{"compound": "monoclinic Zn2Mn3O8", "space_group": "C2/m", "method": "r²SCAN+U", "VB effective density of states at 300 K [cm⁻³]": 1.4e+20, "splitting between the top valence band and the next same-spin band [eV]": 0.17, "depth of the opposite-spin valence-band top below the VBM [eV]": 0.27}
{"compound": "orthorhombic C4H8O8V", "space_group": "Aea2", "method": "r²SCAN+U+rVV10", "magnetic moment [Bohr magnetons per atom]": 0.0}
{"compound": "hexagonal Th7Os3", "space_group": "P63mc", "method": "DFT (r2SCAN)", "CIE 1976 lightness": 83, "a* (CIELAB colour)": 0.00, "CIE b*": 4, "C* value in CIELAB color space": 4}
{"compound": "triclinic C16H19NO3S", "space_group": "P1", "method": "r²SCAN+rVV10", "me* (DOS) [m_e]": 6.6, "CB effective density of states at 300 K [cm⁻³]": 4.3e+20, "gap to the next-higher conduction band [eV]": 0.02, "effective mass of holes [m_e]": 10, "hole DOS effective mass [m_e]": 11, "VB effective density of states at 300 K [cm⁻³]": 9.4e+20}
{"compound": "orthorhombic K2NbO2F3", "space_group": "Pnma", "method": "DFT (r2SCAN)", "G [GPa]": 24.2, "Young modulus [GPa]": 59.6, "negative ratio of transverse to axial strain": 0.23, "density [g/cm³]": 3.36, "bulk modulus −V(∂P/∂V) [GPa]": 35.8, "universal elastic anisotropy (AU)": 0.22}
{"compound": "monoclinic Na2SrThO4", "space_group": "P2/m", "method": "DFT (r2SCAN)", "electron effective mass along the b axis [m_e]": 0.46, "electron effective mass at 18° from c* [m_e]": 0.49, "me* at 18° from a [m_e]": 0.55}
{"compound": "rhombohedral HfNb2Fe9", "space_group": "R-3m", "method": "DFT (r2SCAN)", "DOS at the Fermi level [per eV per atom]": 0.63}
{"compound": "Y2Ir3AlSi4", "space_group": "P-4m2", "method": "DFT (r2SCAN)", "interband contribution to ε2 at 3 eV": 11, "interband contribution to ε2 at 5 eV": 8.3}
{"compound": "tetragonal FrEuBi", "space_group": "P4/nmm", "method": "r²SCAN+rVV10 shifted to the HSE06 gap", "no(589 nm)": 2.60, "refractive index nc at 589 nm": 2.73}
{"compound": "tetragonal Ag4SiP8", "space_group": "I41/a", "method": "DFT (r2SCAN)", "bulk/shear modulus ratio": 2.02, "longitudinal sound velocity [km/s]": 5.31, "transverse elastic wave velocity vt [km/s]": 2.90, "average sound velocity [km/s]": 3.23, "Debye characteristic temperature [K]": 361, "glass limit of κ_lat [W/(m·K)]": 0.87}
{"compound": "ZrCl2", "space_group": "P-1", "method": "r²SCAN+rVV10", "slope of Eg versus pressure [meV/GPa]": -44.0, "computed band gap volume deformation potential [eV]": 1.43, "computed derivative of the smallest direct gap with respect to ln V [eV]": 1.46, "log-log slope of magnetic moment versus volume": 1.36, "bulk modulus −V(∂P/∂V) [GPa]": 32.6}
{"compound": "α-TeO2", "space_group": "P41212", "method": "GW (G0W0 from r²SCAN)", "computed band gap [eV]": 4.6, "expt.": "optical gap = 3.75 eV (α)"}